DFT results

compound  case  functional  remark  shortest W-Al distance [Å]  shortest W-Cu distance [Å]  expansion normal to the boundary, relative to the clean one [Å]
W_Al substitution at the (112)[1-10] STGB in θ-CuAl2  1.21 solute atoms/nm²  DFT-r2SCAN  may include another fault beside the boundary; a lower structure may exist  2.69  2.76  -0.05